Simulation summary

- monoclinic HfO2 (P21/c), Hg on Hf's site, net spin 1 μB at charge +1 and 0 μB at charge 0: hybrid DFT (HSE06) (remark: the host also self-traps holes; such barriers missed their lab check, and real ones can be far lower) classical hole-capture energy barrier from the crossing of the configuration-coordinate curves, initial charge 0 0.02 eV, Marcus barrier for hole capture in charge state 0 0.00 eV